Compound	Functional	Result
Ni<sub>3</sub>P(101) on AlTaO<sub>4</sub>(010)	r2SCAN+rVV10	minimum atom–atom distance between film and substrate 1.97 Å; interface dipole (ID) 0.704 eV
NbTe<sub>2</sub>(20-1) on Ca<sub>2</sub>Ge(001)	r2SCAN+rVV10	minimum atom–atom distance between film and substrate 2.76 Å; interface dipole (ID) 2.27 eV
YMg(110) on La<sub>2</sub>Hf<sub>2</sub>O<sub>7</sub>(110)	r2SCAN+rVV10	minimum atom–atom distance between film and substrate 2.17 Å; interface dipole (ID) 1.67 eV
CrB<sub>4</sub>(100) on SrAgP(10-12)	r2SCAN+rVV10	minimum atom–atom distance between film and substrate 2.18 Å; interface dipole (ID) 0.845 eV
Ag<sub>3</sub>Sn(100) on BaBiO<sub>3</sub>(001)	r2SCAN+rVV10	minimum atom–atom distance between film and substrate 2.00 Å; interface dipole (ID) 1.13 eV
P63/mmc PtSn(10-11) on C2/m Ga2O3(100)	r2SCAN+rVV10	minimum atom–atom distance between film and substrate 2.23 Å; interface dipole (ID) 0.326 eV
P6/mmm YSi2(11-20) on P63mc PbI2(0001) [4H polytype]	r2SCAN+rVV10	minimum atom–atom distance between film and substrate 3.39 Å; interface dipole (ID) 0.0679 eV
ZnSiAs<sub>2</sub>(100) on Si(100), fit 2	r2SCAN+rVV10	minimum atom–atom distance between film and substrate 2.37 Å
V<sub>3</sub>B<sub>4</sub>(001) on MgF<sub>2</sub>(100)	r2SCAN+rVV10	minimum atom–atom distance between film and substrate 2.03 Å; interface dipole (ID) -0.100 eV
SrY<sub>2</sub>O<sub>4</sub>(100) on Si(111), fit 2	r2SCAN+rVV10	minimum atom–atom distance between film and substrate 1.70 Å
NiSi(111) on HfSe<sub>3</sub>(10-1), fit 2	r2SCAN+rVV10	minimum atom–atom distance between film and substrate 2.33 Å; interface dipole (ID) -0.898 eV
MnPS<sub>3</sub>(001) on cubic C(100)	r2SCAN+rVV10	minimum atom–atom distance between film and substrate 3.24 Å
Ta(100) on MgSiAs<sub>2</sub>(110)	r2SCAN+rVV10	minimum atom–atom distance between film and substrate 2.51 Å; interface dipole (ID) -0.746 eV
Ta(100) on cubic LaAlO<sub>3</sub>(100), fit 2	r2SCAN+rVV10	minimum atom–atom distance between film and substrate 2.13 Å; interface dipole (ID) 1.80 eV
P6/mmm TiB2(0001) on Cmcm CaSO4(001)	r2SCAN+rVV10	minimum atom–atom distance between film and substrate 2.04 Å; interface dipole (ID) 1.87 eV
LaSe(100) on Bi<sub>2</sub>SiO<sub>5</sub>(110)	r2SCAN+rVV10	minimum atom–atom distance between film and substrate 2.19 Å; interface dipole (ID) -0.263 eV
Ta(110) on SrV<sub>2</sub>O<sub>6</sub>(100)	r2SCAN+rVV10	minimum atom–atom distance between film and substrate 1.95 Å; interface dipole (ID) -1.35 eV
Fm-3m TaC(100) on C2/c LuNbO4(110)	r2SCAN+rVV10	minimum atom–atom distance between film and substrate 2.20 Å; interface dipole (ID) 1.26 eV
Fm-3m TiN(100) on P-31m Li2ZrF6(10-10)	r2SCAN+rVV10	minimum atom–atom distance between film and substrate 2.28 Å; interface dipole (ID) 0.370 eV
Al(111) on Bi<sub>2</sub>Ti<sub>4</sub>O<sub>11</sub>(20-1), fit 3	r2SCAN+rVV10	minimum atom–atom distance between film and substrate 1.75 Å; interface dipole (ID) -0.108 eV
Au(110) on AgSbF<sub>6</sub>(110)	r2SCAN+rVV10	minimum atom–atom distance between film and substrate 2.48 Å; interface dipole (ID) -2.96 eV
Im-3m Na(100) on F-43m Li2AgSb(100)	r2SCAN+rVV10	minimum atom–atom distance between film and substrate 2.81 Å; interface dipole (ID) -0.403 eV
TiSe<sub>2</sub>(0001) on NaCl(100)	r2SCAN+rVV10	minimum atom–atom distance between film and substrate 3.38 Å; interface dipole (ID) 0.119 eV
W<sub>2</sub>B(001) on Ba<sub>2</sub>ZrS<sub>4</sub>(001)	r2SCAN+rVV10	minimum atom–atom distance between film and substrate 2.44 Å; interface dipole (ID) 2.98 eV
P4/mmm MnPt(101) on P42/m La2Pd2O5(110)	r2SCAN+rVV10	minimum atom–atom distance between film and substrate 1.95 Å; interface dipole (ID) 4.18 eV
Al(100) on Rb<sub>2</sub>HgO<sub>2</sub>(001), fit 2	r2SCAN+rVV10	minimum atom–atom distance between film and substrate 3.73 Å; interface dipole (ID) 1.36 eV
Ti<sub>2</sub>O<sub>3</sub>(11-20) on tetragonal PbTiO<sub>3</sub>(100)	r2SCAN+rVV10	minimum atom–atom distance between film and substrate 1.87 Å; interface dipole (ID) 0.412 eV
Hf(10-10) on Cu<sub>3</sub>AsS<sub>4</sub>(110)	r2SCAN+rVV10	minimum atom–atom distance between film and substrate 2.43 Å; interface dipole (ID) -1.02 eV
Fm-3m Cu(100) on I4/mmm Ca4Bi2O(001)	r2SCAN+rVV10	minimum atom–atom distance between film and substrate 2.72 Å; interface dipole (ID) 1.54 eV
Zr(10-10) on t-HfO<sub>2</sub>(001)	r2SCAN+rVV10	minimum atom–atom distance between film and substrate 2.12 Å; interface dipole (ID) -0.388 eV
Sc<sub>3</sub>InN(110) on SiC(110) (F-43m)	r2SCAN+rVV10	minimum atom–atom distance between film and substrate 2.17 Å; interface dipole (ID) -2.27 eV
Fm-3m NbN(100) on F-43m AlSb(100)	r2SCAN+rVV10	minimum atom–atom distance between film and substrate 1.91 Å; interface dipole (ID) -1.57 eV